1. low-density non-crystalline InGaZnO4 (mass density 5.53 g/cm³), Ga atom (bonded to 4 O at 1.83 to 1.86 Å) (the lower in coupling of 2 such), defect-free, quenched sample 4: HSE06 on r²SCAN geometries (remark: such values missed their lab check; a learned potential made the glass) ⁷¹Ga quadrupole coupling constant (C_Q) -12.6 MHz